DFT results

crystal & symmetry & theory & result \\
\hline
Y5Bi4Te & I4/m & r²SCAN+rVV10 & number of 4d electrons per yttrium atom in filled states 2.0; number of 6s electrons per bismuth atom in filled states 1.6; barycentre of the filled part of the Bi 6s band referenced to the Fermi energy -11.33 eV; number of 6p electrons per bismuth atom in filled states 3.9; barycentre of the filled part of the Bi 6p band referenced to the Fermi energy -2.78 eV; number of 5s electrons per tellurium atom in filled states 1.7 \\
Cu7Ag & #12 & r2SCAN & number of 3d electrons per copper atom in filled states 9.8; barycentre of the filled part of the Cu 3d band referenced to the Fermi energy -2.91 eV; number of 4d electrons per silver atom in filled states 9.8; barycentre of the filled part of the Ag 4d band referenced to the Fermi energy -5.40 eV \\
Mg2Rh4In2B & #139 & r2SCAN & number of 4d electrons per rhodium atom in filled states 8.5; barycentre of the filled part of the Rh 4d band referenced to the Fermi energy -2.58 eV; number of 5s electrons per indium atom in filled states 1.2; barycentre of the filled part of the In 5s band referenced to the Fermi energy -6.48 eV; number of 5p electrons per indium atom in filled states 2.3; barycentre of the filled part of the In 5p band referenced to the Fermi energy -3.34 eV \\
Ti6Rh5Ge & #71 & r2SCAN & number of 3d electrons per titanium atom in filled states 2.8; barycentre of the filled part of the Ti 3d band referenced to the Fermi energy -2.24 eV; number of 4d electrons per rhodium atom in filled states 8.3; barycentre of the filled part of the Rh 4d band referenced to the Fermi energy -3.31 eV; number of 4s electrons per germanium atom in filled states 1.4; barycentre of the filled part of the Ge 4s band referenced to the Fermi energy -9.68 eV \\
PbMnInBr5 & #15 & r²SCAN+U+rVV10 & number of 6s electrons per lead atom in filled states 2.0; VBM-referenced center of mass of the occupied Pb 6s partial DOS -6.66 eV; number of 6p electrons per lead atom in filled states 1.4; number of 3d electrons per manganese atom in filled states 5.2; VBM-referenced center of mass of the occupied Mn 3d partial DOS -3.42 eV; number of 5s electrons per indium atom in filled states 2.0 \\
Li3Sc2PuTe6 & C2/m & r²SCAN+rVV10 & number of 3d electrons per scandium atom in filled states 1.6; VBM-referenced center of mass of the occupied Sc 3d partial DOS -2.32 eV; number of 6d electrons per plutonium atom in filled states 2.2; number of 5f electrons per plutonium atom in filled states 5.4; VBM-referenced center of mass of the occupied Pu 5f partial DOS -0.78 eV; number of 5s electrons per tellurium atom in filled states 1.7 \\
Fe3Rh4In & #123 & r2SCAN & number of 5p electrons per indium atom in filled states 2.4; barycentre of the filled part of the In 5p band referenced to the Fermi energy -4.13 eV \\
Rb2AgYbCl6 & #225 & r²SCAN+rVV10 & number of 4p electrons per rubidium atom in filled states 6.0; VBM-referenced center of mass of the occupied Rb 4p partial DOS -9.85 eV; number of 4d electrons per silver atom in filled states 9.8; VBM-referenced center of mass of the occupied Ag 4d partial DOS -1.91 eV; number of 5d electrons per ytterbium atom in filled states 1.9; number of 4f electrons per ytterbium atom in filled states 13.2 \\
Nd2AuP2O & #12 & r2SCAN & number of 5d electrons per neodymium atom in filled states 1.7; barycentre of the filled part of the Nd 5d band referenced to the Fermi energy -3.97 eV; number of 5d electrons per gold atom in filled states 9.5; barycentre of the filled part of the Au 5d band referenced to the Fermi energy -5.70 eV; number of 3p electrons per phosphorus atom in filled states 3.8; barycentre of the filled part of the P 3p band referenced to the Fermi energy -3.55 eV \\
Na2HfTe3 & C2/m & r²SCAN+rVV10 & number of 5d electrons per hafnium atom in filled states 2.7; number of 5s electrons per tellurium atom in filled states 1.8; VBM-referenced center of mass of the occupied Te 5s partial DOS -10.58 eV; number of 5p electrons per tellurium atom in filled states 4.8; VBM-referenced center of mass of the occupied Te 5p partial DOS -2.11 eV \\
GeSiON2 & #4 & r2SCAN & number of 2p electrons per oxygen atom in filled states 5.1; VBM-referenced center of mass of the occupied O 2p partial DOS -3.27 eV; number of 2p electrons per nitrogen atom in filled states 4.5; VBM-referenced center of mass of the occupied N 2p partial DOS -3.14 eV \\
CaInGaO4 & Cmcm & r2SCAN & number of 5s electrons per indium atom in filled states 0.6; VBM-referenced center of mass of the occupied In 5s partial DOS -4.42 eV; number of 5p electrons per indium atom in filled states 0.7; VBM-referenced center of mass of the occupied In 5p partial DOS -2.61 eV; number of 4s electrons per gallium atom in filled states 0.5; VBM-referenced center of mass of the occupied Ga 4s partial DOS -4.98 eV \\